Q: What does r²SCAN+rVV10 give for K3PrHo2Te6 in C2/m?
A: The electron effective mass m* is 0.49 m_0.

Task: estimate the r²SCAN+U result for Fr2LiCrF6 in P-3m1.
Answer: electron effective mass m* 25.00 m_0

Task: estimate the r²SCAN+rVV10 result for U2O3Br4 in C2/m.
Answer: electron effective mass m* 8.50 m_0

Q: What does r2SCAN give for Dy3FeGaSe7 in P63?
A: The electron effective mass m* is 5.70 m_0.